Simulation summary

Formula & Symmetry & lab value & Method & Static permittivity \\
\hline
KGeIO6 & P312 & - & r²SCAN & 6.9 \\
Rb3NbTe4 & Cmc21 & - & r2SCAN+rVV10 & 7.7 \\
KGe7As8P3 & Pmc21 & - & r2SCAN+rVV10 & 8.9 \\
Mg5Ca7Te4O24 & R3 & - & r²SCAN & 21.0 \\
VO2(OH) & Cc & - & r2SCAN+rVV10 & 28.8 \\
OsSi4P4 & P1 & - & r²SCAN & 16.2 \\
mercury tin sulfide Hg2Sn3S8 & R-3m & - & r2SCAN+rVV10 & 15.7 \\
LiIrS2O8 & C2/m & - & GGA-PBEsol & 9.6 \\
brannerite-type magnesium metavanadate & - & - & r2SCAN+rVV10 & 16.8 \\
rubidium platinum selenide Rb2PtSe2 & Immm & - & r2SCAN+rVV10 & 8.2 \\
PbGa2SiS6 & P1 & - & r2SCAN+rVV10 & 14.3 \\
montroydite (HgO) & Pnma & static permittivity = 12.6 (298 K, red form, at 100 kHz) & r2SCAN+rVV10 & 10.8 \\
ScTeCl & Cmcm & - & r2SCAN+rVV10 & 16.5 \\
LiAl(CN2)2 & C2/m & - & r²SCAN & 9.5 \\
P2Se2S & P1 & - & r2SCAN+D4 & 7.8 \\
h-boron nitride & - & static permittivity = 4 (hexagonal, ceramic, 298 K, at 1 MHz) & r2SCAN+D4 & 5.2 \\
lutetium titanium niobium oxide LuTiNbO6 & Cm & - & HSE & 23.2 \\
barium metaborate & Pbcn & BaB2O4 (β, R3c): static permittivity = 8.1 (single crystal, along c, unclamped (constant stress)) & r²SCAN & 6.7 \\
spinel sodium wolframate & - & static permittivity = 5.8 (ceramic, microwave frequency, cold sintered, over 92% dense) & r²SCAN & 5.6 \\
germanium(II) bromide & P-3m1 & - & r2SCAN+rVV10 & 115.4 \\
lithium cesium tungstate & Cc & - & r²SCAN & 5.5 \\
potassium lithium gallium fluoride K2LiGaF6 & Fm-3m & - & r²SCAN & 7.3 \\
AgPtC3N3 & Cc & - & r²SCAN & 3.4 \\
MgIn2Se4 & R-3m & - & r2SCAN+rVV10 & 10.3 \\
tetragonal lithium indate & - & - & r²SCAN & 21.7 \\
lithium hexafluorophosphate & R-3 & - & r2SCAN+rVV10 & 3.5 \\
DyOBr & P4/nmm & - & r2SCAN+D4 & 12.0 \\
Na2Sr(CO3)2 & R-3 & - & r²SCAN & 7.0 \\
thallium lutetium telluride TlLuTe2 & R-3m & - & r2SCAN+rVV10 & 20.8 \\
lithium borofluoride & I-4 & - & r2SCAN+rVV10 & 2.8 \\
cubic perovskite cesium strontium trifluoride & - & - & r²SCAN & 23.6 \\
indium titanate & Pnma & - & r²SCAN & 22.9 \\